Computed values

[r2SCAN with HSE06 band edges] zinc-blende AlAs, Al-site Au (Au_{Al}), under the most favourable growth conditions for the dopant, Δμ_Au = 0 eV and Δμ_Al = -1.17 eV relative to the elemental phases (remark: the defect may not keep this charge in a larger cell; not checked against measurements): charge-state +2 formation energy (EF at the VB maximum) = 1.89 eV